Calculated properties

With HSE06, we obtain for Al on Si's site near the interface of SiO2 on Si(001) (model 3) (1.6 Å into the amorphous SiO2 from interface 2, at a site bonded to 4 O) (remark: one site in one model; shallow levels aren't counted) a Fermi-level-independent charge state within the band gap of Si of -1 e.
With HSE06 ΔSCF on r2SCAN+rVV10 geometries, we obtain for an N atom (in C4H13N2OSn; bonded to 2 C and Sn) of the adsorbed product of the step O-Sn(NMe2)3* + H2O → O-Sn(NMe2)2(OH)* + HNMe2 (earlier: Sn(NMe2)4 binds at O-H and loses NMe2 as HNMe2) on amorphous InGaZnO4 with 6.9 OH groups/nm² (coverage 0.86 per nm²) (remark: its lab check passed, but had no case like this; one small patch, and a learned potential made the glass; the surface is metastable, as it has a lower form; the product may have lower forms) a N 1s binding energy (referenced to the vacuum level of the adsorbate-free surface, calibrated to one measured line) of 402.09 eV.